Compound & Symmetry & System & Theory & Excess energy per unit surface area vs. the bulk and free H2 molecules [J m-2] \\
\hline
R8 Ge & R-3 & (11-20) surface, 12.5 Å film, hydrogen-capped & PBE & 0.475 \\
zinc-blende SiGe & F-43m & (110) surface, 9.9 Å film, hydrogen-capped & PBE & 0.215 \\
(10-10) lonsdaleite Si surface & - & 10.0 Å film, hydrogen-capped & PBE & 0.106 \\